According to r²SCAN+rVV10, goethite (HFeO₂) [Pnma] (magnetic moments reversed on every other (010) plane) (remark: doubtful: it includes the strain energy of another functional's geometry) has an energy relative to the ferromagnetic start of -274.8 meV per Fe atom.
According to PET-MAD-S 1.6+D3(BJ) (machine-learned potential), Sn3S5Se [P3m1] (remark: without LO-TO splitting) has a highest zone-center phonon of 366 cm-1.
At the r2SCAN meta-GGA level, a freestanding sheet of ordered Hf₀.₅Zr₀.₅SnTe₄ (+1.5% in-plane biaxial strain) shows a density of states within about 0.2 eV of the Fermi level of 0.217 states/eV per atom, an energy relative to the unstrained cell of 3.593 meV/atom and a mean in-plane stress, positive in tension of 0.842 N/m.
At the PBE+D3(BJ) level, B6N5P [Cm] shows a lattice constant a of 13.11 Å, a lattice constant b of 2.569 Å, a lattice constant c of 8.754 Å, a density of 2.111 g/cm³, a mean distance to the nearest neighbour of 1.481 Å and a β of the conventional cell of 117.8 °.